tetragonal SrPbTi2O6 (I-42m) | MACE-MPA-0+D3(BJ) (machine-learned potential) (remark: doubtful: the cell and its end members may not have kept one structure) | enthalpy of mixing ΔH_mix from the I4/mcm end members SrTiO3 and PbTiO3: -10.32 meV atom⁻¹